Computed values

Task: estimate the PBE result for CaCuV4O12 in P-1.
Answer: lattice constant a 5.425 Å, unit cell dimension b 7.009 Å, c lattice constant 7.251 Å, crystallographic density D_x 3.303 g/cc, avg. NN distance r_NN 1.764 Å and minimum first-shell coordination distance d_min of O 1.634 Å

Q: What does PBEsol give for TaVO5 (tantalum vanadium oxide) in No. 8?
A: The lattice constant a is 12.39 Å, the unit cell dimension b is 3.737 Å, the c lattice constant is 3.898 Å, the crystallographic density D_x is 5.737 g/cc, the avg. NN distance r_NN is 1.793 Å and the ∠(a, c) of the conventional cell is 90.80 degrees.